First-principles data

## orthorhombic Ir3NiSi2 (#72)
r2SCAN meta-GGA results
ρ_calc: 13.39 g/cm^3
average nearest-neighbor distance: 2.388 angstrom
cell parameter a: 5.531 angstrom
lattice parameter b: 11.02 angstrom
c lattice constant: 5.626 angstrom

## hexagonal YNi (#194)
r2SCAN meta-GGA results
ρ_calc: 5.937 g/cm^3
average nearest-neighbor distance: 2.660 angstrom
cell parameter a: 4.359 angstrom
c lattice constant: 5.017 angstrom
average distance from the Ni site to its 2 nearest neighbors: 2.509 angstrom

## CuAlBr4 (I-4)
HSE06 hybrid DFT results
ρ_calc: 3.546 g/cm^3
cell parameter a: 6.040 angstrom

## tetragonal potassium lithium tungstate (KLiWO4) (#82)
GGA-PBEsol results
ρ_calc: 3.650 g/cm^3
average nearest-neighbor distance: 1.952 angstrom
cell parameter a: 5.654 angstrom
c lattice constant: 8.364 angstrom
average distance from the K site to its 4 nearest neighbors: 2.734 angstrom

## cubic KHgCl3 (#221)
r2SCAN meta-GGA results
ρ_calc: 3.929 g/cm^3
average nearest-neighbor distance: 2.853 angstrom
cell parameter a: 5.269 angstrom
average distance from the Cl site to its 2 nearest neighbors: 2.634 angstrom

## monoclinic WCo4Au4 (#8)
GGA-PBEsol results
ρ_calc: 15.87 g/cm^3
average nearest-neighbor distance: 2.501 angstrom
cell parameter a: 12.07 angstrom
lattice parameter b: 3.429 angstrom
c lattice constant: 8.313 angstrom
conventional unit-cell parameter β: 132.8 °

## trigonal Fe5RhPt2 (#156)
GGA-PBEsol results
ρ_calc: 12.40 g/cm^3
average nearest-neighbor distance: 2.569 angstrom
cell parameter a: 2.646 angstrom
c lattice constant: 17.05 angstrom
average distance from the Fe site to its 12 nearest neighbors: 2.607 angstrom

## hexagonal MoClI3 (#186)
HSE06+D3 results
ρ_calc: 3.760 g/cm^3
average nearest-neighbor distance: 2.430 angstrom
cell parameter a: 8.649 angstrom
c lattice constant: 6.982 angstrom
average distance from the Mo site to its first coordination shell: 2.222 angstrom

## monoclinic As4Se5 (#11)
HSE06+D3 results
ρ_calc: 4.407 g/cm^3
average nearest-neighbor distance: 2.381 angstrom
cell parameter a: 7.612 angstrom
lattice parameter b: 8.381 angstrom
c lattice constant: 8.372 angstrom
conventional unit-cell parameter β: 101.5 °

## tetragonal Zr2Nb4TaMoGe4 (#107)
GGA-PBEsol results
ρ_calc: 9.015 g/cm^3
average nearest-neighbor distance: 2.678 angstrom
cell parameter a: 5.305 angstrom
c lattice constant: 14.68 angstrom
average distance from the Nb site to its 8 nearest neighbors: 2.697 angstrom

## NiAg6 (R-3m)
GGA-PBEsol results
ρ_calc: 10.59 g/cm^3
average nearest-neighbor distance: 2.681 angstrom
cell parameter a: 4.472 angstrom
c lattice constant: 19.18 angstrom
average distance from the Ni site to its 8 nearest neighbors: 2.715 angstrom

## PbSnS2 (P-1)
r2SCAN+rVV10 results
ρ_calc: 6.455 g/cm^3
average nearest-neighbor distance: 2.646 angstrom
cell parameter a: 7.365 angstrom
lattice parameter b: 7.508 angstrom
c lattice constant: 8.356 angstrom
average distance from the S site to its 5 nearest neighbors: 2.898 angstrom
experiment: PbSnS2 (teallite, Pnma): density = 6.36 g/cm³ (measured on mineral)

## tetragonal TaCoSi (#129)
r2SCAN meta-GGA results
ρ_calc: 9.705 g/cm^3
average nearest-neighbor distance: 2.455 angstrom

## triclinic BiPbF7 (#2)
r2SCAN+rVV10 results
ρ_calc: 6.667 g/cm^3
average nearest-neighbor distance: 2.067 angstrom
cell parameter a: 4.753 angstrom
lattice parameter b: 7.267 angstrom
c lattice constant: 8.543 angstrom
average distance from the Bi site to its 6 nearest neighbors: 2.008 angstrom

## monoclinic ordered Mg0.5Zn0.5O (#8)
r2SCAN meta-GGA results
ρ_calc: 4.272 g/cm^3
average nearest-neighbor distance: 1.971 angstrom

## Fe3Co4Si (I4/mmm)
GGA-PBEsol results
ρ_calc: 8.315 g/cm^3
average nearest-neighbor distance: 2.397 angstrom
cell parameter a: 3.894 angstrom
c lattice constant: 11.36 angstrom
average distance from the Fe site to its 8 nearest neighbors: 2.418 angstrom

## LuTaO4 (I41/amd)
HSE06 hybrid DFT results
ρ_calc: 8.152 g/cm^3
average nearest-neighbor distance: 1.908 angstrom
cell parameter a: 7.180 angstrom
c lattice constant: 6.637 angstrom
average distance from the Ta site to its 4 nearest neighbors: 1.842 angstrom
experiment: LuTaO4 (phase not stated): density = 9.75 g/cm³

## Na4SrCSe (P-6m2)
r2SCAN meta-GGA results
ρ_calc: 2.632 g/cm^3
average nearest-neighbor distance: 2.793 angstrom
cell parameter a: 4.782 angstrom
c lattice constant: 8.617 angstrom
average distance from the Se site to its 2 nearest neighbors: 2.786 angstrom

## rhombohedral Mg2Fe3Ga (#166)
r2SCAN meta-GGA results
ρ_calc: 5.308 g/cm^3
average nearest-neighbor distance: 2.650 angstrom
cell parameter a: 5.006 angstrom
c lattice constant: 12.36 angstrom
average distance from the Fe site to its 6 nearest neighbors: 2.508 angstrom

## Ga2AlAs3 (F222)
GGA-PBEsol results
ρ_calc: 5.913 g/cm^3
average nearest-neighbor distance: 2.610 angstrom
cell parameter a: 2.849 angstrom
lattice parameter b: 7.156 angstrom
c lattice constant: 21.55 angstrom
average distance from the As site to its 6 nearest neighbors: 2.705 angstrom

## cubic RhTi7 (#225)
r2SCAN meta-GGA results
ρ_calc: 5.477 g/cm^3
average nearest-neighbor distance: 2.863 angstrom
cell parameter a: 8.098 angstrom
average distance from the Rh site to its 12 nearest neighbors: 2.863 angstrom

## rhombohedral Nb2Mn3Co (#166)
r2SCAN meta-GGA results
ρ_calc: 8.881 g/cm^3
average nearest-neighbor distance: 2.491 angstrom
cell parameter a: 4.672 angstrom
c lattice constant: 12.15 angstrom
average distance from the Mn site to its 6 nearest neighbors: 2.369 angstrom

## orthorhombic Mn4Co2PdNi (#38)
GGA-PBEsol results
ρ_calc: 8.505 g/cm^3
average nearest-neighbor distance: 2.483 angstrom
cell parameter a: 4.085 angstrom
lattice parameter b: 5.846 angstrom
c lattice constant: 8.221 angstrom

## orthorhombic YNi2C2 (#70)
r2SCAN meta-GGA results
ρ_calc: 6.702 g/cm^3
average nearest-neighbor distance: 2.034 angstrom
cell parameter a: 6.001 angstrom
lattice parameter b: 8.679 angstrom
c lattice constant: 8.766 angstrom
average distance from the C site to its 4 nearest neighbors: 1.956 angstrom